First-principles data

r²SCAN predicts that monoclinic In$_{6}$S$_{2}$Te$_{7}$ [C2/m] has a computed band gap of 0.00 eV.
LDA+SOC predicts that tetragonal Be$_{2}$GeSiBi$_{4}$ [I$\bar{4}$] has a computed band gap of 0.00 eV.
HISS gives Li2HgSiSe4 [Ama2] a computed band gap of 2.43 eV.
HSE06 gives Mn4Ni5 [I4/mmm] (+3% biaxial strain in the (001) plane) (remark: not the ground state) a computed band gap of 0.00 eV.
rMS-RPBEl predicts that FeCr2Te4 [C2/m] has a computed band gap of 0.00 eV.
HSE06 gives tetragonal MgY$_{2}$Cu$_{2}$ [P4/mbm] a computed band gap of 0.00 eV.
GFN1-xTB (tight binding) gives monoclinic GeSi$_{13}$ [Cm] (at 1.5 GPa) a computed band gap of 0.50 eV.
SCAN predicts that tetragonal LuAgS$_{2}$ [I4$_{1}$md] (at 6 GPa) has a computed band gap of 1.27 eV.
HSE06+D3 predicts that monoclinic C$_{2}$H$_{8}$CdI$_{2}$N$_{4}$Se$_{2}$ [P2$_{1}$/c] (on the lattice of C2H8CdI2N4S2) has a computed band gap of 4.05 eV.
r²SCAN predicts that tetragonal HfTiC [P4/nmm] has a computed band gap of 0.00 eV.
HSE03 gives tetragonal potassium lithium molybdate [I$\bar{4}$] (on the lattice of KLiCrO4) a computed band gap of 5.94 eV.
MS2 predicts that Ba2HfGeO6 [P4/mmm] (+2% uniaxial strain along [100]) has a computed band gap of 1.75 eV.